Simulation summary

With HSE06, we obtain for Cs2YBiTe (space group Pbcm, No. 57) a theoretical Eg of 1.54 eV.